DFT-HSE06 run on C14H16CuN6S2 (Cmc2_1) finished: calculated E_gap = 3.16 eV
r2SCAN+rVV10 run on KAuCl3 (P21/c) finished: EFG Vzz (K) = -0.39 ×10²¹ V/m², asymmetry parameter of the electric field gradient at K = 0.74, magnitude of the K quadrupole coupling constant = 0.568 MHz, highest K NQR frequency = 0.309 MHz
DFT-r2SCAN run on Ni2CoAl (F-43m) finished: net magnetic moment μ = 0.62 μB/atom
DFT-HSE06 run on Li2CuF4 (P4122) finished: calculated E_gap = 5.03 eV
DFT-r2SCAN run on CaLaNiCu (Amm2) finished: lightness in the CIE L*a*b* color space = 79, a* coordinate in CIELAB color space = -2, CIELAB b* = 2, chroma (C*ab) = 3
DFT-HSE06 run on Cs2GaAlSe4 (C2) finished: calculated Eg^dir = 3.67 eV, calculated Eg^SOC = 3.64 eV
r2SCAN+rVV10 run on W2SeS3 (Pm) finished: hole effective mass along the a axis = 0.69 m_0, hole effective mass along b = 0.69 m_0, mh* (⊥ ab plane) = 0.79 m_0
DFT-HSE06 run on K5Np2F12 (C2/m) finished: calculated E_gap = 0.32 eV